Calculated properties

r2SCAN+rVV10 predicts that Be1 Cd1 S2 [I-42d, #122] has a formation energy of -0.98 eV/atom.
r²SCAN gives Pt1 Sc3 Zn2 [P-3m1, #164] a formation energy of -0.74 eV/atom.
r2SCAN+rVV10 predicts that Cl5 Dy1 Tl2 [Pnma, #62] has a formation energy of -2.02 eV/atom.
r²SCAN gives fluorite-type BaF2 a formation energy of -4.18 eV/atom. In experiments on it, the formation enthalpy is -287 kcal/mol (fluorite type, 298 K).